DFT results

| Compound | Space group | Theory | Mean atomic volume [Å3/atom] |
|---|---|---|---|
| MgSn2As2 | C2/m, No. 12 | r²SCAN | 24.1 |
| YPt2Ag3 | Imm2, No. 44 | r2SCAN+SOC | 18.5 |